Relaxed structures from a DFT study of these cases:
- a 2-atom Co cluster on α-cristobalite SiO2(101) with 4.9 Si-H per nm²
- a single Co adatom on α-cristobalite SiO2(101) with 4.9 Si-H per nm²
- a 3-atom Co cluster on α-cristobalite SiO2(101) with 4.9 Si-H per nm²
- a 4-atom Co cluster on α-cristobalite SiO2(101) with 4.9 Si-H per nm²
- a 5-atom Co cluster on α-cristobalite SiO2(101) with 4.9 Si-H per nm²
- a 6-atom Co cluster on α-cristobalite SiO2(101) with 4.9 Si-H per nm²

They can include metastable forms and reference structures, such as a clean host or a free molecule. Learned potentials proposed many of the starting structures, and made any amorphous part.

A slab (CoH16O56Si32, net moment 3 μB), relaxed in r2SCAN+rVV10 with the first 40 atoms held:
105
Lattice="12.8567 0 0 -2.0524 12.6918 0 0 0 26.7" pbc="T T F"
H 7.08 2.814 2
H 3.353 5.987 2
H -0.375 9.16 2
H 8.755 12.333 2
H 1.73 0.184 2.474
H 10.859 3.357 2.474
H 7.132 6.53 2.474
H 3.405 9.703 2.474
O 5.86 1.102 3.332
O 2.133 4.275 3.332
O 11.262 7.448 3.332
O 7.535 10.621 3.332
Si 6.589 2.542 3.355
Si 2.862 5.715 3.355
Si -0.866 8.888 3.355
Si 8.264 12.061 3.355
Si 2.254 0.294 3.843
O 9.267 0.518 3.774
Si 11.383 3.467 3.843
O 5.539 3.691 3.774
Si 7.656 6.64 3.843
O 1.812 6.864 3.774
Si 3.929 9.813 3.843
O 10.941 10.037 3.774
O 0 2.816 3.898
O 9.129 5.989 3.898
O 5.402 9.162 3.898
O 1.675 12.335 3.898
Si 5.232 0.017 4.345
O 2.383 1.84 4.29
Si 1.505 3.19 4.345
O 11.512 5.013 4.29
Si 10.634 6.363 4.345
O 7.785 8.186 4.29
Si 6.907 9.536 4.345
O 4.058 11.359 4.29
O 7.806 2.578 4.414
O 4.078 5.75 4.414
O 0.351 8.923 4.414
O 9.48 12.096 4.414
Si 9.104 1.718 4.848
Si 5.375 4.892 4.843
Si 1.649 8.065 4.848
Si 10.778 11.237 4.848
O 10.409 2.673 4.87
O 6.681 5.844 4.872
O 2.954 9.02 4.869
O -0.773 12.193 4.869
O 5.278 0.647 5.834
O 1.538 3.824 5.834
O 10.669 6.995 5.834
O 6.942 10.171 5.833
O 8.897 1.123 6.333
O 5.157 4.288 6.331
O 1.448 7.468 6.333
O 10.574 10.643 6.333
Si 4.717 0.382 7.323
O 0.24 2.118 7.334
Si 0.974 3.558 7.321
O 9.354 5.288 7.319
Si 10.102 6.724 7.321
O 5.624 8.466 7.314
Si 6.376 9.9 7.321
O 1.893 11.654 7.336
O 3.696 1.579 7.709
O -0.067 4.718 7.735
O 9.057 7.887 7.726
O 5.332 11.063 7.73
Si 9.515 1.279 7.82
Si 5.805 4.471 7.796
Si 2.058 7.632 7.824
Si -1.671 10.798 7.823
O 10.985 0.611 7.888
O 7.255 3.779 7.877
O 3.525 6.957 7.905
O -0.202 10.129 7.896
O 9.666 2.835 8.241
O 5.945 6.021 8.221
O 2.214 9.19 8.234
O -1.515 12.354 8.244
Si 12.49 1.003 8.347
Si 8.765 4.177 8.344
Si 5.032 7.364 8.348
Si 1.305 10.528 8.347
O 5.914 0.418 8.408
O 2.192 3.603 8.393
O 11.304 6.758 8.404
O 7.579 9.931 8.402
O 8.529 0.518 8.846
Si 3.483 2.732 8.824
Si -0.237 5.91 8.833
O 1.063 6.876 8.844
Si 8.891 9.074 8.828
O 10.194 10.037 8.843
Si 5.174 12.249 8.834
O 4.801 3.732 8.875
H 12.52 1.515 9.727
H 8.791 4.692 9.722
H 5.085 7.879 9.724
H 1.341 11.034 9.729
H 3.306 2.17 10.166
H -0.419 5.362 10.182
H 8.707 8.526 10.177
H 4.987 11.702 10.182
Co 5.199 4.507 10.829

A slab (CoH16O56Si32, net moment 3 μB), relaxed in r2SCAN+rVV10 with the first 40 atoms held:
105
Lattice="12.8567 0 0 -2.0524 12.6918 0 0 0 26.7" pbc="T T F"
H 7.08 2.814 2
H 3.353 5.987 2
H -0.375 9.16 2
H 8.755 12.333 2
H 1.73 0.184 2.474
H 10.859 3.357 2.474
H 7.132 6.53 2.474
H 3.405 9.703 2.474
O 5.86 1.102 3.332
O 2.133 4.275 3.332
O 11.262 7.448 3.332
O 7.535 10.621 3.332
Si 6.589 2.542 3.355
Si 2.862 5.715 3.355
Si -0.866 8.888 3.355
Si 8.264 12.061 3.355
Si 2.254 0.294 3.843
O 9.267 0.518 3.774
Si 11.383 3.467 3.843
O 5.539 3.691 3.774
Si 7.656 6.64 3.843
O 1.812 6.864 3.774
Si 3.929 9.813 3.843
O 10.941 10.037 3.774
O 0 2.816 3.898
O 9.129 5.989 3.898
O 5.402 9.162 3.898
O 1.675 12.335 3.898
Si 5.232 0.017 4.345
O 2.383 1.84 4.29
Si 1.505 3.19 4.345
O 11.512 5.013 4.29
Si 10.634 6.363 4.345
O 7.785 8.186 4.29
Si 6.907 9.536 4.345
O 4.058 11.359 4.29
O 7.806 2.578 4.414
O 4.078 5.75 4.414
O 0.351 8.923 4.414
O 9.48 12.096 4.414
Si 9.104 1.72 4.843
Si 5.376 4.892 4.847
Si 1.65 8.065 4.846
Si 10.779 11.238 4.846
O 10.409 2.673 4.868
O 6.68 5.847 4.866
O 2.954 9.02 4.866
O -0.773 12.192 4.866
O 5.274 0.661 5.826
O 1.531 3.799 5.842
O 10.658 6.992 5.835
O 6.927 10.171 5.833
O 8.908 1.125 6.334
O 5.177 4.297 6.332
O 1.457 7.469 6.33
O 10.574 10.644 6.33
Si 4.744 0.373 7.321
O 0.217 2.079 7.332
Si 0.969 3.512 7.329
O 9.361 5.274 7.32
Si 10.105 6.712 7.326
Si 6.416 9.888 7.334
O 1.996 11.608 7.332
O 5.706 8.441 7.374
O -0.069 4.677 7.743
Si 9.525 1.291 7.814
O 3.676 1.503 7.75
Si 5.786 4.436 7.824
Si 2.079 7.608 7.816
O 9.052 7.857 7.757
O -0.142 10.141 7.817
Si -1.627 10.769 7.803
O 5.358 11.023 7.78
O 10.978 0.584 7.931
O 7.254 3.763 7.895
O 3.555 6.953 7.876
O 9.665 2.832 8.254
Si 8.756 4.176 8.344
O 5.947 5.983 8.265
O 2.235 9.156 8.258
Si 1.348 10.509 8.33
O -1.514 12.318 8.257
O 5.973 0.44 8.37
Si 12.505 0.972 8.379
O 2.177 3.537 8.404
O 11.324 6.738 8.389
Si 5.055 7.331 8.364
O 7.675 9.985 8.361
Si 3.497 2.701 8.835
O 4.793 3.671 8.837
Si -0.223 5.883 8.823
O 1.091 6.832 8.826
Si 8.945 9.067 8.847
O 10.312 9.929 8.825
O 8.566 0.481 8.852
Si 5.177 12.229 8.853
H 12.562 1.507 9.744
H 8.787 4.69 9.721
H 5.063 7.835 9.745
H 1.342 11.021 9.708
Co 8.02 11.856 9.966
H 3.321 2.167 10.189
H -0.407 5.357 10.179
H 8.711 8.529 10.188
H 4.938 11.737 10.211

A slab (CoH16O56Si32, net moment 3 μB), relaxed in r2SCAN+rVV10 with the first 40 atoms held:
105
Lattice="12.8567 0 0 -2.0524 12.6918 0 0 0 26.7" pbc="T T F"
H 7.08 2.814 2
H 3.353 5.987 2
H -0.375 9.16 2
H 8.755 12.333 2
H 1.73 0.184 2.474
H 10.859 3.357 2.474
H 7.132 6.53 2.474
H 3.405 9.703 2.474
O 5.86 1.102 3.332
O 2.133 4.275 3.332
O 11.262 7.448 3.332
O 7.535 10.621 3.332
Si 6.589 2.542 3.355
Si 2.862 5.715 3.355
Si -0.866 8.888 3.355
Si 8.264 12.061 3.355
Si 2.254 0.294 3.843
O 9.267 0.518 3.774
Si 11.383 3.467 3.843
O 5.539 3.691 3.774
Si 7.656 6.64 3.843
O 1.812 6.864 3.774
Si 3.929 9.813 3.843
O 10.941 10.037 3.774
O 0 2.816 3.898
O 9.129 5.989 3.898
O 5.402 9.162 3.898
O 1.675 12.335 3.898
Si 5.232 0.017 4.345
O 2.383 1.84 4.29
Si 1.505 3.19 4.345
O 11.512 5.013 4.29
Si 10.634 6.363 4.345
O 7.785 8.186 4.29
Si 6.907 9.536 4.345
O 4.058 11.359 4.29
O 7.806 2.578 4.414
O 4.078 5.75 4.414
O 0.351 8.923 4.414
O 9.48 12.096 4.414
Si 9.104 1.719 4.846
Si 5.373 4.891 4.844
Si 1.649 8.065 4.846
Si 10.778 11.238 4.845
O 10.408 2.673 4.865
O 6.679 5.842 4.867
O 2.953 9.019 4.864
O -0.774 12.193 4.864
O 5.275 0.643 5.834
O 1.535 3.824 5.832
O 10.671 6.997 5.831
O 6.939 10.166 5.834
O 8.903 1.129 6.332
O 5.162 4.292 6.333
O 1.449 7.473 6.332
O 10.577 10.648 6.332
Si 4.718 0.375 7.321
O 0.248 2.123 7.347
Si 0.979 3.562 7.321
O 9.364 5.293 7.314
Si 10.108 6.728 7.318
O 5.613 8.479 7.326
Si 6.376 9.905 7.322
O 1.898 11.647 7.336
O 3.684 1.558 7.711
O -0.06 4.72 7.74
O 9.065 7.889 7.726
O 5.343 11.074 7.733
Si 9.517 1.289 7.82
Si 5.814 4.475 7.798
Si 2.055 7.635 7.822
Si -1.672 10.803 7.821
O 10.986 0.622 7.893
O 7.268 3.792 7.859
O 3.52 6.962 7.908
O -0.204 10.136 7.901
O 9.671 2.843 8.239
O 5.938 6.026 8.208
O 2.208 9.19 8.239
O -1.518 12.357 8.246
Si 8.773 4.186 8.34
Si 5.029 7.364 8.344
Si 1.303 10.528 8.349
O 5.913 0.417 8.405
Si 12.491 1.008 8.352
O 2.206 3.613 8.381
O 11.308 6.76 8.4
O 7.581 9.927 8.4
O 8.531 0.529 8.844
Si 3.485 2.727 8.808
Si -0.235 5.913 8.832
O 1.063 6.879 8.844
Si 8.895 9.076 8.825
O 10.194 10.042 8.84
Si 5.178 12.26 8.834
O 4.824 3.692 8.857
H 12.522 1.514 9.732
H 8.799 4.705 9.713
H 5.083 7.859 9.726
H 1.341 11.037 9.728
H 3.311 2.192 10.162
H -0.419 5.369 10.18
H 8.712 8.529 10.172
H 4.993 11.712 10.181
Co 5.65 3.8 10.841

A slab (CoH16O56Si32, net moment 1 μB), relaxed in r2SCAN+rVV10 with the first 40 atoms held:
105
Lattice="12.8567 0 0 -2.0524 12.6918 0 0 0 26.7" pbc="T T F"
H 7.08 2.814 2
H 3.353 5.987 2
H -0.375 9.16 2
H 8.755 12.333 2
H 1.73 0.184 2.474
H 10.859 3.357 2.474
H 7.132 6.53 2.474
H 3.405 9.703 2.474
O 5.86 1.102 3.332
O 2.133 4.275 3.332
O 11.262 7.448 3.332
O 7.535 10.621 3.332
Si 6.589 2.542 3.355
Si 2.862 5.715 3.355
Si -0.866 8.888 3.355
Si 8.264 12.061 3.355
Si 2.254 0.294 3.843
O 9.267 0.518 3.774
Si 11.383 3.467 3.843
O 5.539 3.691 3.774
Si 7.656 6.64 3.843
O 1.812 6.864 3.774
Si 3.929 9.813 3.843
O 10.941 10.037 3.774
O 0 2.816 3.898
O 9.129 5.989 3.898
O 5.402 9.162 3.898
O 1.675 12.335 3.898
Si 5.232 0.017 4.345
O 2.383 1.84 4.29
Si 1.505 3.19 4.345
O 11.512 5.013 4.29
Si 10.634 6.363 4.345
O 7.785 8.186 4.29
Si 6.907 9.536 4.345
O 4.058 11.359 4.29
O 7.806 2.578 4.414
O 4.078 5.75 4.414
O 0.351 8.923 4.414
O 9.48 12.096 4.414
Si 9.103 1.718 4.845
Si 5.374 4.89 4.846
Si 10.775 11.239 4.844
O 10.407 2.672 4.867
O 6.682 5.84 4.869
Si 1.651 8.072 4.861
O 2.968 9.003 4.855
O -0.775 12.192 4.867
O 5.312 0.695 5.813
O 10.665 6.961 5.847
O 1.543 3.788 5.851
O 6.932 10.113 5.856
O 8.896 1.108 6.323
O 5.144 4.28 6.325
O 10.518 10.67 6.328
O 1.451 7.569 6.382
O 2.119 11.322 6.901
Si 4.766 0.099 7.205
O 0.177 2.04 7.258
Si 0.981 3.439 7.32
O 9.395 5.196 7.322
Si 10.135 6.637 7.337
O 5.834 8.262 7.393
Si 6.459 9.756 7.357
O 3.569 1.108 7.746
O -0.163 10.138 7.696
Si 9.486 1.204 7.822
Si 5.733 4.309 7.826
O 0.02 4.616 7.833
O 9.094 7.778 7.799
Si -1.636 10.764 7.781
O 5.352 10.835 7.827
O 10.957 0.54 7.903
O 7.241 3.745 7.865
O 3.519 7.092 7.921
Si 2.033 7.729 7.892
Si 1.309 10.663 8.226
O 5.912 0.206 8.342
Si 12.463 0.952 8.323
O 9.616 2.747 8.295
Si 8.747 4.114 8.341
O -1.513 12.317 8.271
O 2.209 3.297 8.378
O 5.733 5.807 8.421
O 11.352 6.652 8.396
Si 5.041 7.277 8.416
O 7.694 9.886 8.391
O 2.104 9.24 8.46
Si 3.491 2.405 8.749
O 4.817 3.309 8.732
O 8.504 0.39 8.806
Si 8.982 9.014 8.849
O 10.305 9.943 8.825
Si 5.178 12.086 8.843
Si -0.179 5.853 8.87
O 1.097 6.834 8.861
Co 1.122 12.504 9.412
H 12.52 1.515 9.681
H 8.755 4.649 9.71
H 5.114 7.822 9.779
H 3.301 1.749 10.095
H -0.369 5.346 10.232
H 8.794 8.521 10.217
H 4.984 11.637 10.223
H 0.911 11.588 10.549

A slab (CoH16O56Si32, net moment 3 μB), relaxed in PBEsol with the first 40 atoms held:
105
Lattice="12.8567 0 0 -2.0524 12.6918 0 0 0 26.7" pbc="T T F"
H 7.08 2.814 2
H 3.353 5.987 2
H -0.375 9.16 2
H 8.755 12.333 2
H 1.73 0.184 2.474
H 10.859 3.357 2.474
H 7.132 6.53 2.474
H 3.405 9.703 2.474
O 5.86 1.102 3.332
O 2.133 4.275 3.332
O 11.262 7.448 3.332
O 7.535 10.621 3.332
Si 6.589 2.542 3.355
Si 2.862 5.715 3.355
Si -0.866 8.888 3.355
Si 8.264 12.061 3.355
Si 2.254 0.294 3.843
O 9.267 0.518 3.774
Si 11.383 3.467 3.843
O 5.539 3.691 3.774
Si 7.656 6.64 3.843
O 1.812 6.864 3.774
Si 3.929 9.813 3.843
O 10.941 10.037 3.774
O 0 2.816 3.898
O 9.129 5.989 3.898
O 5.402 9.162 3.898
O 1.675 12.335 3.898
Si 5.232 0.017 4.345
O 2.383 1.84 4.29
Si 1.505 3.19 4.345
O 11.512 5.013 4.29
Si 10.634 6.363 4.345
O 7.785 8.186 4.29
Si 6.907 9.536 4.345
O 4.058 11.359 4.29
O 7.806 2.578 4.414
O 4.078 5.75 4.414
O 0.351 8.923 4.414
O 9.48 12.096 4.414
Si 9.106 1.72 4.853
O 10.415 2.674 4.884
Si 5.379 4.891 4.86
O 6.686 5.849 4.881
Si 1.653 8.065 4.858
O 2.961 9.021 4.882
Si 10.782 11.237 4.858
O -0.768 12.194 4.882
O 5.286 0.653 5.839
O 10.655 6.991 5.846
O 6.925 10.166 5.842
O 1.528 3.783 5.858
O 8.905 1.13 6.354
O 5.179 4.305 6.357
O 1.456 7.48 6.355
O 10.574 10.652 6.355
Si 4.769 0.354 7.345
O 9.354 5.278 7.348
Si 10.108 6.716 7.349
O 2.022 11.583 7.348
O 0.204 2.066 7.374
Si 0.971 3.496 7.355
O 5.724 8.424 7.415
Si 6.418 9.882 7.35
Si 9.526 1.299 7.839
O 3.684 1.478 7.777
O -0.067 4.667 7.77
Si 2.081 7.607 7.85
O 9.056 7.867 7.793
O -0.13 10.134 7.838
Si -1.616 10.772 7.833
O 5.351 11.015 7.797
O 7.26 3.748 7.932
Si 5.79 4.431 7.857
O 3.56 6.942 7.902
O 10.969 0.557 7.961
O 9.69 2.841 8.292
O 5.956 5.974 8.333
O 2.246 9.148 8.331
O -1.501 12.318 8.316
O 5.988 0.426 8.412
Si 12.492 0.962 8.433
O 2.182 3.521 8.435
Si 8.761 4.181 8.388
O 11.33 6.74 8.418
Si 5.056 7.326 8.416
O 7.691 10.008 8.373
Si 1.358 10.51 8.372
O 8.563 0.507 8.9
Si 3.505 2.676 8.868
O 4.801 3.656 8.878
Si -0.22 5.872 8.858
O 1.101 6.82 8.87
Si 8.954 9.081 8.892
O 10.339 9.925 8.874
Si 5.196 12.203 8.908
H 12.529 1.495 9.812
H 8.795 4.694 9.777
H 5.048 7.837 9.807
H 1.34 11.044 9.754
Co 7.892 11.761 9.849
H 3.326 2.144 10.235
H -0.413 5.349 10.226
H 8.697 8.543 10.242
H 4.924 11.721 10.277

A slab (CoH16O56Si32, net moment 3 μB), relaxed in rev-vdW-DF2 with the first 40 atoms held:
105
Lattice="12.8567 0 0 -2.0524 12.6918 0 0 0 26.7" pbc="T T F"
H 7.08 2.814 2
H 3.353 5.987 2
H -0.375 9.16 2
H 8.755 12.333 2
H 1.73 0.184 2.474
H 10.859 3.357 2.474
H 7.132 6.53 2.474
H 3.405 9.703 2.474
O 5.86 1.102 3.332
O 2.133 4.275 3.332
O 11.262 7.448 3.332
O 7.535 10.621 3.332
Si 6.589 2.542 3.355
Si 2.862 5.715 3.355
Si -0.866 8.888 3.355
Si 8.264 12.061 3.355
Si 2.254 0.294 3.843
O 9.267 0.518 3.774
Si 11.383 3.467 3.843
O 5.539 3.691 3.774
Si 7.656 6.64 3.843
O 1.812 6.864 3.774
Si 3.929 9.813 3.843
O 10.941 10.037 3.774
O 0 2.816 3.898
O 9.129 5.989 3.898
O 5.402 9.162 3.898
O 1.675 12.335 3.898
Si 5.232 0.017 4.345
O 2.383 1.84 4.29
Si 1.505 3.19 4.345
O 11.512 5.013 4.29
Si 10.634 6.363 4.345
O 7.785 8.186 4.29
Si 6.907 9.536 4.345
O 4.058 11.359 4.29
O 7.806 2.578 4.414
O 4.078 5.75 4.414
O 0.351 8.923 4.414
O 9.48 12.096 4.414
Si 9.105 1.716 4.864
O 10.416 2.673 4.892
Si 5.378 4.888 4.865
O 6.688 5.848 4.891
Si 1.651 8.062 4.864
O 2.962 9.021 4.891
Si 10.779 11.235 4.864
O -0.765 12.192 4.891
O 5.27 0.67 5.835
O 1.538 3.814 5.85
O 10.663 6.996 5.846
O 6.93 10.17 5.847
O 8.901 1.108 6.362
O 5.165 4.287 6.358
O 1.443 7.461 6.357
O 10.558 10.634 6.354
Si 4.725 0.367 7.332
O 0.219 2.062 7.317
Si 0.962 3.511 7.337
O 9.354 5.254 7.329
Si 10.094 6.704 7.339
O 1.993 11.584 7.33
O 5.702 8.417 7.388
Si 6.403 9.88 7.354
O 3.63 1.485 7.763
O -0.1 4.667 7.755
O 9.026 7.852 7.763
O -0.147 10.101 7.843
Si -1.632 10.755 7.835
O 5.325 11.014 7.794
Si 9.528 1.262 7.853
O 7.253 3.724 7.924
Si 5.782 4.413 7.859
O 3.552 6.915 7.902
Si 2.075 7.59 7.852
O 10.988 0.554 7.956
O 9.683 2.812 8.303
O 5.96 5.962 8.32
O 2.247 9.141 8.315
O -1.489 12.309 8.3
O 5.951 0.454 8.398
Si 12.515 0.969 8.394
O 2.156 3.545 8.442
Si 8.759 4.158 8.379
O 11.302 6.741 8.43
Si 5.054 7.315 8.403
O 7.651 9.984 8.409
Si 1.346 10.498 8.361
O 8.56 0.454 8.903
Si 3.474 2.681 8.87
O 4.787 3.643 8.883
Si -0.243 5.867 8.859
O 1.084 6.812 8.874
Si 8.924 9.05 8.88
O 10.292 9.93 8.873
Si 5.147 12.216 8.888
H 1.333 11.039 9.737
H 12.577 1.52 9.761
H 8.789 4.692 9.756
H 5.053 7.831 9.787
H 3.289 2.136 10.226
H -0.433 5.327 10.217
H 8.695 8.499 10.225
H 4.882 11.712 10.244
Co 7.921 11.817 10.307

A slab (Co2H16O56Si32, net moment 4 μB), relaxed in r2SCAN+rVV10 with the first 40 atoms held:
106
Lattice="12.8567 0 0 -2.0524 12.6918 0 0 0 26.7" pbc="T T F"
H 7.08 2.814 2
H 3.353 5.987 2
H -0.375 9.16 2
H 8.755 12.333 2
H 1.73 0.184 2.474
H 10.859 3.357 2.474
H 7.132 6.53 2.474
H 3.405 9.703 2.474
O 5.86 1.102 3.332
O 2.133 4.275 3.332
O 11.262 7.448 3.332
O 7.535 10.621 3.332
Si 6.589 2.542 3.355
Si 2.862 5.715 3.355
Si -0.866 8.888 3.355
Si 8.264 12.061 3.355
Si 2.254 0.294 3.843
O 9.267 0.518 3.774
Si 11.383 3.467 3.843
O 5.539 3.691 3.774
Si 7.656 6.64 3.843
O 1.812 6.864 3.774
Si 3.929 9.813 3.843
O 10.941 10.037 3.774
O 0 2.816 3.898
O 9.129 5.989 3.898
O 5.402 9.162 3.898
O 1.675 12.335 3.898
Si 5.232 0.017 4.345
O 2.383 1.84 4.29
Si 1.505 3.19 4.345
O 11.512 5.013 4.29
Si 10.634 6.363 4.345
O 7.785 8.186 4.29
Si 6.907 9.536 4.345
O 4.058 11.359 4.29
O 7.806 2.578 4.414
O 4.078 5.75 4.414
O 0.351 8.923 4.414
O 9.48 12.096 4.414
Si 9.104 1.719 4.846
Si 5.377 4.893 4.847
Si 1.65 8.065 4.846
Si 10.777 11.24 4.834
O 10.408 2.675 4.865
O 6.681 5.848 4.864
O 2.955 9.018 4.863
O -0.777 12.193 4.868
O 5.244 0.613 5.846
O 1.545 3.83 5.83
O 10.679 6.994 5.834
O 6.947 10.179 5.828
O 8.916 1.128 6.336
O 5.19 4.307 6.338
O 1.459 7.459 6.326
O 10.558 10.63 6.316
O 0.236 2.161 7.345
Si 0.998 3.585 7.326
Si 10.159 6.744 7.337
Si 6.444 9.94 7.34
Si 4.706 0.384 7.354
O 9.406 5.32 7.385
O 5.739 8.492 7.412
O 1.86 11.684 7.457
O 3.703 1.594 7.732
O -0.039 4.754 7.734
O 9.119 7.914 7.746
Si -1.569 10.825 7.737
Si 9.541 1.296 7.818
Si 5.816 4.473 7.821
O 3.587 6.981 7.835
Si 2.113 7.651 7.793
O -0.118 10.123 7.758
O 5.399 11.083 7.775
O 11.008 0.623 7.89
O 7.285 3.803 7.889
O -1.474 12.377 8.146
O 9.7 2.852 8.228
O 5.985 6.025 8.242
O 2.283 9.199 8.189
Si 12.52 1.011 8.325
O 5.959 0.458 8.379
O 2.208 3.624 8.397
Si 8.788 4.183 8.36
O 11.379 6.825 8.4
Si 5.073 7.359 8.355
O 7.714 10.029 8.354
Si 1.357 10.515 8.5
Si 3.523 2.774 8.826
Si -0.17 5.949 8.826
O 1.149 6.88 8.838
Si 8.97 9.123 8.808
O 10.355 10.016 8.846
Si 5.198 12.293 8.844
O 8.562 0.553 8.859
O 4.826 3.735 8.859
H 12.577 1.458 9.724
H 8.806 4.659 9.751
H 5.051 7.825 9.751
H 2.398 11.204 9.803
Co -0.761 9.741 10.124
H 3.327 2.231 10.176
H -0.372 5.414 10.177
H 8.784 8.625 10.176
H 5.012 11.773 10.201
Co 1.133 10.76 10.641

A slab (Co2H16O56Si32, net moment 4 μB), relaxed in r2SCAN+rVV10 with the first 40 atoms held:
106
Lattice="12.8567 0 0 -2.0524 12.6918 0 0 0 26.7" pbc="T T F"
H 7.08 2.814 2
H 3.353 5.987 2
H -0.375 9.16 2
H 8.755 12.333 2
H 1.73 0.184 2.474
H 10.859 3.357 2.474
H 7.132 6.53 2.474
H 3.405 9.703 2.474
O 5.86 1.102 3.332
O 2.133 4.275 3.332
O 11.262 7.448 3.332
O 7.535 10.621 3.332
Si 6.589 2.542 3.355
Si 2.862 5.715 3.355
Si -0.866 8.888 3.355
Si 8.264 12.061 3.355
Si 2.254 0.294 3.843
O 9.267 0.518 3.774
Si 11.383 3.467 3.843
O 5.539 3.691 3.774
Si 7.656 6.64 3.843
O 1.812 6.864 3.774
Si 3.929 9.813 3.843
O 10.941 10.037 3.774
O 0 2.816 3.898
O 9.129 5.989 3.898
O 5.402 9.162 3.898
O 1.675 12.335 3.898
Si 5.232 0.017 4.345
O 2.383 1.84 4.29
Si 1.505 3.19 4.345
O 11.512 5.013 4.29
Si 10.634 6.363 4.345
O 7.785 8.186 4.29
Si 6.907 9.536 4.345
O 4.058 11.359 4.29
O 7.806 2.578 4.414
O 4.078 5.75 4.414
O 0.351 8.923 4.414
O 9.48 12.096 4.414
Si 9.103 1.72 4.845
Si 5.376 4.893 4.845
Si 1.652 8.069 4.838
Si 10.778 11.239 4.844
O 10.409 2.671 4.863
O 6.679 5.846 4.862
O 2.952 9.024 4.86
O -0.776 12.193 4.863
O 5.232 0.659 5.831
O 1.614 3.771 5.847
O 6.913 10.151 5.841
O 10.664 6.942 5.862
O 8.888 1.135 6.331
O 5.16 4.31 6.331
O 1.453 7.482 6.319
O 10.562 10.659 6.331
Si 4.6 0.448 7.298
O 0.041 2.188 7.251
Si 0.871 3.572 7.251
O 9.154 5.345 7.306
Si 10.049 6.697 7.34
O 5.466 8.53 7.326
Si 6.295 9.92 7.314
O 1.731 11.746 7.309
O -0.083 4.848 7.469
O 3.593 1.666 7.664
O 9.101 7.949 7.718
O 5.301 11.138 7.686
Si 9.415 1.341 7.844
Si 5.67 4.519 7.848
Si 1.963 7.721 7.831
Si -1.751 10.87 7.837
O 10.871 0.666 8.016
O 7.11 3.818 8.045
O 3.4 7.014 8.034
O -0.296 10.194 7.996
O 9.555 2.905 8.223
O 5.831 6.081 8.225
O 2.145 9.289 8.181
O -1.601 12.442 8.203
Si 12.4 1.081 8.332
O 5.776 0.424 8.407
Si 8.642 4.237 8.373
Si 4.931 7.419 8.38
O 7.477 9.888 8.414
Si 1.226 10.611 8.351
O 1.936 3.534 8.508
O 11.181 6.573 8.492
O 8.38 0.616 8.843
Si 3.373 2.771 8.838
O 4.584 3.833 8.829
Si -0.233 5.853 8.759
O 0.85 7.066 8.791
Si 8.841 9.109 8.821
O 10.073 10.161 8.848
Si 5.067 12.294 8.803
H 12.545 1.644 9.688
H 8.765 4.756 9.742
H 1.34 11.114 9.728
H 5.051 7.933 9.752
H 3.262 2.135 10.149
H -0.56 5.09 10.14
H 4.897 11.713 10.138
H 8.688 8.544 10.165
Co 0.946 4.523 10.272
Co 2.25 5.038 11.936

A slab (Co2H16O56Si32, net moment 4 μB), relaxed in r2SCAN+rVV10 with the first 40 atoms held:
106
Lattice="12.8567 0 0 -2.0524 12.6918 0 0 0 26.7" pbc="T T F"
H 7.08 2.814 2
H 3.353 5.987 2
H -0.375 9.16 2
H 8.755 12.333 2
H 1.73 0.184 2.474
H 10.859 3.357 2.474
H 7.132 6.53 2.474
H 3.405 9.703 2.474
O 5.86 1.102 3.332
O 2.133 4.275 3.332
O 11.262 7.448 3.332
O 7.535 10.621 3.332
Si 6.589 2.542 3.355
Si 2.862 5.715 3.355
Si -0.866 8.888 3.355
Si 8.264 12.061 3.355
Si 2.254 0.294 3.843
O 9.267 0.518 3.774
Si 11.383 3.467 3.843
O 5.539 3.691 3.774
Si 7.656 6.64 3.843
O 1.812 6.864 3.774
Si 3.929 9.813 3.843
O 10.941 10.037 3.774
O 0 2.816 3.898
O 9.129 5.989 3.898
O 5.402 9.162 3.898
O 1.675 12.335 3.898
Si 5.232 0.017 4.345
O 2.383 1.84 4.29
Si 1.505 3.19 4.345
O 11.512 5.013 4.29
Si 10.634 6.363 4.345
O 7.785 8.186 4.29
Si 6.907 9.536 4.345
O 4.058 11.359 4.29
O 7.806 2.578 4.414
O 4.078 5.75 4.414
O 0.351 8.923 4.414
O 9.48 12.096 4.414
Si 9.102 1.72 4.842
Si 5.376 4.893 4.844
Si 1.648 8.064 4.847
Si 10.781 11.24 4.842
O 10.41 2.67 4.866
O 6.68 5.846 4.864
O 2.954 9.015 4.862
O -0.778 12.199 4.865
O 5.263 0.641 5.835
O 1.539 3.809 5.839
O 10.67 6.991 5.834
O 6.936 10.164 5.835
O 8.891 1.128 6.327
O 5.176 4.299 6.329
O 1.433 7.454 6.321
O 10.593 10.658 6.335
Si 4.717 0.356 7.327
O 0.272 2.06 7.311
Si 0.992 3.516 7.324
O 9.373 5.248 7.29
Si 10.111 6.685 7.314
O 5.644 8.45 7.331
Si 6.391 9.881 7.327
O 1.93 11.615 7.343
O 3.677 1.522 7.745
O 9.053 7.825 7.743
Si 9.499 1.276 7.813
Si 5.784 4.454 7.817
O -0.086 4.636 7.754
Si 2.042 7.608 7.811
Si -1.623 10.732 7.813
O 5.352 11.035 7.764
O 10.974 0.61 7.87
O 7.252 3.783 7.895
O 3.519 6.947 7.865
O -0.139 10.142 7.874
O 5.929 6.005 8.248
Si 12.471 0.989 8.314
O 9.657 2.82 8.257
Si 8.761 4.169 8.331
Si 5.017 7.343 8.334
O 2.172 9.14 8.265
O -1.565 12.299 8.322
O 5.941 0.423 8.387
O 2.185 3.549 8.41
O 11.313 6.707 8.392
O 7.617 9.91 8.384
Si 1.366 10.553 8.462
O 8.543 0.498 8.846
Si 3.512 2.713 8.834
O 4.8 3.69 8.838
Si -0.234 5.854 8.824
O 1.076 6.795 8.82
Si 8.908 9.032 8.818
O 10.241 9.953 8.819
Si 5.176 12.241 8.837
H 12.534 1.483 9.711
H 8.808 4.706 9.699
H 5.033 7.854 9.713
H 2.572 10.934 9.717
H 3.341 2.187 10.192
H -0.422 5.33 10.181
H 8.715 8.516 10.176
H 5 11.729 10.199
Co -0.729 12.193 10.38
Co 1.302 11.425 10.476
